Simulation summary

[ωB97M-V//ωB97X-D3(BJ)] gas-phase ion-pair process e⁻ + W(NH2)3 → W(NH2)2⁺ + NH2⁻ + e⁻ (remark: not checked against measurements): thermodynamic threshold (T = 0 K) = 9.98 eV
[CCSD(T)//ωB97X-D3(BJ)] dissociative electron attachment to gas-phase ZrFCl2 yielding ZrCl2⁻ + F (remark: not checked against measurements): thermodynamic threshold (T = 0 K) = 5.29 eV
[PBE0-D3(BJ)//ωB97X-D3(BJ)] electron-impact ion-pair formation from gas-phase CH2FCl giving CHFCl⁺ and H⁻ (remark: not checked against measurements): thermodynamic threshold (T = 0 K) = 11.92 eV
[ωB97M-V//ωB97X-D3(BJ)] gas-phase dissociative electron attachment e⁻ + Ru(chd)(CO)3 → Ru(CO)3⁻ + chd, chd: 1,3-cyclohexadiene (remark: not checked against measurements): thermodynamic threshold (T = 0 K) = 1.20 eV
[r²SCAN-D4//ωB97X-D3(BJ)] dissociative electron ionisation of isolated RhBr(CO)3 (products: RhBr(CO)2, CO⁺, 2 e⁻) (remark: not checked against measurements): thermodynamic threshold (T = 0 K) = 15.31 eV
[PBE0-D3(BJ)//ωB97X-D3(BJ)] electron-impact ion-pair formation from gas-phase AuF3 giving AuF2⁺ and F⁻ (remark: not checked against measurements): thermodynamic threshold (T = 0 K) = 10.38 eV
[PBE0-D3(BJ)//ωB97X-D3(BJ)] gas-phase reaction of Ga(OH) with a free electron to produce Ga and the OH⁻ anion (remark: not checked against measurements): thermodynamic threshold (T = 0 K) = 2.96 eV
[PBE0-D3(BJ)//ωB97X-D3(BJ)] reaction WCl2Br3(g) + e⁻ → WCl2Br2(g) + Br⁻(g) (remark: not checked against measurements): thermodynamic threshold (T = 0 K) = -1.14 eV
[CCSD(T)//ωB97X-D3(BJ)] gas-phase dissociative electron attachment e⁻ + SiMe(NCO) → SiMe + NCO⁻ (remark: not checked against measurements): thermodynamic threshold (T = 0 K) = 1.24 eV
[B2GP-PLYP-D3(BJ)//ωB97X-D3(BJ)] gas-phase ion-pair formation e⁻ + C6F5 → C6F4⁺ (SMILES Fc1c#cc(F)c(F)c1F) + F⁻ + e⁻, parent molecule: pentafluorophenyl radical (remark: not checked against measurements): thermodynamic threshold (T = 0 K) = 10.19 eV
[r²SCAN-D4//ωB97X-D3(BJ)] dissociative (e,2e) reaction of gas-phase SiBr2I2 leading to neutral SiBr2I and the I⁺ ion (remark: not checked against measurements): thermodynamic threshold (T = 0 K) = 13.15 eV
[ωB97M-V//ωB97X-D3(BJ)] gas-phase dissociative electron attachment e⁻ + Ru(PhEt)(cod) → Ru(PhEt)⁻ + cod, PhEt: ethylbenzene, cod: 1,5-cyclooctadiene (remark: not checked against measurements): thermodynamic threshold (T = 0 K) = 3.32 eV
[r²SCAN-D4//ωB97X-D3(BJ)] the gas-phase ion-pair formation e⁻ + V(NEtMe) → V⁻ + NEtMe⁺ (rearranged) + e⁻ (remark: not checked against measurements): thermodynamic threshold (T = 0 K) = 7.93 eV
[r²SCAN-D4//ωB97X-D3(BJ)] gas-phase dissociative ionization e⁻ + Mo(iPrCp)H2 → Mo(iPrCp)H⁺ + H + 2 e⁻ (remark: not checked against measurements; a ground state's spin is unsure): thermodynamic threshold (T = 0 K) = 8.83 eV
[r²SCAN-D4//ωB97X-D3(BJ)] gas-phase dissociative electron attachment e⁻ + CuCl(PMe3) → CuCl⁻ + PMe3 (remark: not checked against measurements): thermodynamic threshold (T = 0 K) = 1.05 eV
[B2GP-PLYP-D3(BJ)//ωB97X-D3(BJ)] the gas-phase ion-pair formation e⁻ + BCl(NEtMe) → BCl⁻ + NEtMe⁺ (rearranged) + e⁻ (remark: not checked against measurements): thermodynamic threshold (T = 0 K) = 8.99 eV
[ωB97M-V//ωB97X-D3(BJ)] gas-phase EI fragmentation SiOClBr + e⁻ → [SiOBr]⁺ + Cl + 2e⁻ (remark: not checked against measurements): thermodynamic threshold (T = 0 K) = 13.32 eV
[B2GP-PLYP-D3(BJ)//ωB97X-D3(BJ)] the gas-phase dissociative ionization e⁻ + Ga(NMe2) → Ga + NMe2⁺ + 2 e⁻ (remark: not checked against measurements; a ground state's spin is unsure; the ion is taken intact, though it has a lower isomer): thermodynamic threshold (T = 0 K) = 12.01 eV
[r²SCAN-D4//ωB97X-D3(BJ)] NH2⁻ formation from TeCl(NH2) by gas-phase DEA with loss of neutral TeCl (remark: not checked against measurements): thermodynamic threshold (T = 0 K) = 1.70 eV
[PBE0-D3(BJ)//ωB97X-D3(BJ)] gas-phase dissociative electron attachment e⁻ + Ru(iPrCp)2 → Ru(iPrCp)⁻ + iPrCp (remark: not checked against measurements; a ground state's spin is unsure): thermodynamic threshold (T = 0 K) = 5.37 eV
[r²SCAN-D4//ωB97X-D3(BJ)] SiF⁻ formation through loss of neutral OH in DEA to gaseous SiF(OH) (remark: not checked against measurements): thermodynamic threshold (T = 0 K) = 4.33 eV
[r²SCAN-D4//ωB97X-D3(BJ)] GeCl2⁻ formation through loss of neutral H2O in DEA to gaseous GeCl2(OH2) (remark: not checked against measurements): thermodynamic threshold (T = 0 K) = -0.95 eV
[r²SCAN-D4//ωB97X-D3(BJ)] electron-impact ion-pair formation from gas-phase ZrClBr2 giving ZrClBr⁺ and Br⁻ (remark: not checked against measurements): thermodynamic threshold (T = 0 K) = 8.45 eV
[ωB97M-V//ωB97X-D3(BJ)] gas-phase dissociative ionization e⁻ + TeMe(NHMe) → TeMe⁺ + NHMe + 2 e⁻ (remark: not checked against measurements): thermodynamic threshold (T = 0 K) = 10.26 eV